We ran r²SCAN ΔSCF on a Ga atom (neighbours O at 1.90, 1.94, 1.98 and 1.98 Å; H at 1.61 Å; nearest metal In at 2.97 Å; 1.61 Å from the defect) at an O vacancy holding one H (charge -1; as H on metal; the missing O was bonded to 2 In, 1 Ga and 1 Zn; nearest metals In at 2.1 Å, Ga at 2.1 Å, Zn at 2.2 Å, In at 2.3 Å and Zn at 3.3 Å) in amorphous InGaZnO$_4$ (remark: not checked against measurements; a learned potential made the glass; it may ionize in a larger cell; metals trap two of the electrons, and in HSE06 such forms are almost never as stable as charge +1; without the cell's charged background, about 0.2 eV higher per unit of positive charge) and found that its E$_B$(Ga 2p) − ⟨E$_B$(Ga 2p, defect-free film)⟩ is 0.22 eV.